First-principles data

Within harmonic transition-state theory on rev-vdW-DF2, N2H4* dissociation to NH2NH* and H* on the Ru(0001) surface at a Cp precoverage of 1.9 nm⁻² (supercell area of 1.59 nm²) (remark: this method missed its lab check on clean surfaces' barriers) is found to have a log10 of the forward rate constant in s⁻¹ at 200 °C of 6.9, a log10 of the forward rate constant in s⁻¹ at 300 °C of 8.1, a log10 of the forward rate constant in s⁻¹ at 400 °C of 8.9 and a log10 kb (s⁻¹ per site, unit coverages) at 300 °C of 0.2.